DFT results

Al2BAs3 in No. 156, uniaxial strain ε = -0.5% along [0001]; PBEsol; volume per atom 19.8 Å^3/atom
Y3InN in No. 221, (001) in-plane biaxial strain of +2.25%, no out-of-plane cell relaxation; r²SCAN; ρλ product along [001] 24.47 10⁻¹⁶ Ω m²; E_strain 15.20 meV per atom; direction-averaged in-plane stress σ_ip (positive for tension) 4.559 GPa
NiIn2 in P4/mmm; r²SCAN+rVV10; enthalpy of formation -0.13 eV/atom
ordered HfS2Br1.5Cl0.5 in No. 1; HSE06+D3; average distance from Cl to its 2 nearest neighbors 2.583 Å